Crystal, Space group, Functional, Result
Ca3Ni8Au, R3m, r²SCAN, "electrons per atom (filled shells, Ni 3d) 9.0; band centre from the Fermi level (filled shells, Ni 3d) -1.64 eV; electrons per atom (filled shells, Au 5d) 9.8; band centre from the Fermi level (filled shells, Au 5d) -4.56 eV"
MgTa2(P2O7)3, P21/c, r²SCAN, nearest neighbours (P–O) 1.47 Å; nearest neighbours (Ta–O) 1.95 Å; nearest neighbours (Mg–O) 2.02 Å
Ca2PtZn6, P-3m1, r²SCAN, states at Fermi level with spin-orbit coupling 0.37 per eV per atom; cohesive energy with spin-orbit coupling 2.43 eV/atom
CsTlNiBr4, P21/m, r²SCAN+U+rVV10, magnetic moment 0.0 μB/atom